First-principles data

Formula; System; Method; Remark; Decadic logarithm of the rate per molecule (s⁻¹) at T = 200 °C with 100 Pa of the co-reactant; Decadic logarithm of the rate per molecule (s⁻¹) at T = 300 °C with 100 Pa of the co-reactant; Decadic logarithm of the rate per molecule (s⁻¹) at T = 400 °C with 100 Pa of the co-reactant
gas-phase reaction InMe2(dmp) + NH3 → InMe(NH2)(dmp) + CH4; dmp: 3-dimethylaminopropyl; transition-state theory on ωB97M-V//PBE0-D3(BJ); "not checked against measurements; the barrier from the reactants' complex may be much higher"; -8.8; -6.9; -5.5
the gas-phase reaction TiCl4 + HF → TiFCl3 + HCl; -; transition-state theory on r²SCAN-D4//PBE0-D3(BJ); "not checked against measurements; the barrier from the reactants' complex may be much higher"; 1.4; 1.7; 2.0
gas-phase reaction SeF2 + H2O → SeF(OH) + HF; -; transition-state theory on r²SCAN-D4//PBE0-D3(BJ); "not checked against measurements; the barrier from the reactants' complex may be much higher"; -6.8; -5.1; -4.0
gas-phase reaction W(NEtMe)6 + H2O → W(NEtMe)5(OH) + HNEtMe; -; transition-state theory on ωB97M-V//PBE0-D3(BJ); "not checked against measurements; the barrier from the reactants' complex may be much higher"; -19.1; -15.6; -13.0
gas-phase reaction Ta(OtBu)5 + H2S → Ta(OtBu)4(SH) + tBuOH; -; transition-state theory on PBE0-D3(BJ); "not checked against measurements; the saddle lies below the separated products; the barrier from the reactants' complex may be much higher"; 1.4; 1.4; 1.5
gas-phase reaction HfCl4 + H2S → HfCl3(SH) + HCl; -; transition-state theory on ωB97M(2)//PBE0-D3(BJ); "not checked against measurements; the barrier from the reactants' complex may be much higher"; -4.5; -3.2; -2.2
gas-phase reaction Si(OH)(OtBu)3 + HF → SiF(OH)(OtBu)2 + tBuOH; -; transition-state theory on ωB97M(2)//PBE0-D3(BJ); "not checked against measurements; the barrier from the reactants' complex may be much higher"; -4.7; -3.6; -2.8
the gas-phase reaction Ru(EtCp)(dmpd) + H2 → Ru(dmpd)H + EtCpH; dmpd: 2,4-dimethylpentadienyl; transition-state theory on CCSD(T)//PBE0-D3(BJ); "not checked against measurements; the saddle lies below the separated products; oxidative addition wasn't searched"; -23.6; -17.6; -13.4